HSE12s predicts that the (001) surface of Au3In2Bi2 (C2/m) (5.7 Å film) has a vacuum work function of 4.0 eV.

optPBE-vdW predicts that Sn substituting for Rh in a sheet of RhSbS3 (1 in 8) (remark: doubtful) has a vacuum work function of 5.2 eV.

PBEsol predicts that the (0001) surface of Mg7In2 (P-31m) (7.8 Å film) has a vacuum work function of 3.9 eV.

optPBE-vdW predicts that the (10-11) surface of Ti2Se3 (R-3c) (10.3 Å film) has a vacuum work function of 5.1 eV.

PBEsol gives the (10-10) surface of Ta2IrAl3 (P63/mmc) (13.3 Å film) a vacuum work function of 4.0 eV.

SCAN+rVV10 gives the (100) surface of TaNbPd (P4/nmm) (4.9 Å film) a vacuum work function of 4.0 eV.

PBEsol gives a (001) surface slab of TaSn (about 11 Å thick) a vacuum work function of 4.1 eV.

HSE06 gives the (001) surface of HfMoGe (Pnma) (12.4 Å film) a vacuum work function of 4.4 eV.

PBEsol gives the (10-10) surface of TaRuCo (P63/mmc) (3.6 Å film) a vacuum work function of 4.2 eV.

HSE06 gives the (100) surface of La2Rh2Pd (P4/mbm) (3.7 Å film) a vacuum work function of 2.7 eV.

r2SCAN+D3(BJ)-ATM gives the (100) surface of Ga3NPSb (Imm2) (3.7 Å film) a vacuum work function of 4.3 eV.

PBEsol predicts that the (110) surface of Ir2ZnAl (Fm-3m) (6.3 Å film) has a vacuum work function of 5.1 eV.

HSE06 predicts that the (110) surface of Hf3Zr2CN4 (I4mm) (4.5 Å film) has a vacuum work function of 2.7 eV.

r2SCAN gives the (010) surface of BaPd2Ga (Pmmn) (13.9 Å film) a vacuum work function of 3.4 eV.

vdW-DF-cx gives the (110) surface of Mo2RhNi (Pmmm) (6.6 Å film) a vacuum work function of 4.8 eV.

PBEsol gives the (10-10) surface of Au7Cu2 (P-62m) (6.7 Å film) (remark: doubtful) a vacuum work function of 5.2 eV.

rVV10 predicts that a two-dimensional (2D) nanosheet of V2MoTe6 (C2/m) (1 layer) has a vacuum work function of 4.9 eV.

mBEEF predicts that the (10-10) surface of Mg3Y3Pt2Al (P-62m) (6.4 Å film) has a vacuum work function of 3.2 eV.

PBEsol predicts that the (11-20) surface of ordered Hf0.5Ti0.5N (R-3m) (6.2 Å film) has a vacuum work function of 3.3 eV.

HSE06 gives a sheet of In8S11Br (remark: doubtful) a vacuum work function of 4.1 eV.

optB88-vdW predicts that the (110) surface of Ca2YAg (P4mm) (10.3 Å film) has a vacuum work function of 3.0 eV.

LDA predicts that the (110) surface of CaSc2Pt3 (P4/mmm) (9.2 Å film) has a vacuum work function of 3.2 eV.

r2SCAN+SOC predicts that the (10-10) surface of Y3Pt2AuZn3 (P-62m) (6.3 Å film) has a vacuum work function of 3.3 eV.

PBEsol gives a (110) surface slab of Ta4Nb4Mo (about 14 Å thick (on the ordered crystal's own axes), with Ti for the outermost Nb) a vacuum work function of 4.4 eV.

r2SCAN predicts that the (001) surface of WRu2 (I41/amd) (5.9 Å film) has a vacuum work function of 4.9 eV.

HISS predicts that the (10-10) surface of Sc2HfZn6 (P6/mmm) (6.4 Å film) has a vacuum work function of 4.3 eV.

r2SCAN+D3(BJ) predicts that the (100) surface of LaIr2Al2 (P4/nmm) (12.8 Å film) has a vacuum work function of 3.9 eV.

r2SCAN gives the (101) surface of Ca3Y (P4/nmm) (11.1 Å film) a vacuum work function of 2.7 eV.

vdW-DF2 predicts that a (110) surface slab of La3Ag2Zn (about 11 Å thick ({110} on the underlying cubic axes)) has a vacuum work function of 3.3 eV.

r2SCAN gives the (100) surface of YZnSn2 (P4/nmm) (6.5 Å film) a vacuum work function of 4.2 eV.

r2SCAN predicts that a (10-10) film of Ca2Pd4InSn (about 8 Å thick, with Sr for the outermost Ca) has a vacuum work function of 3.1 eV.

mBEEF gives the (100) surface of SrScHfPt2 (I-4m2) (9.1 Å film) a vacuum work function of 3.4 eV.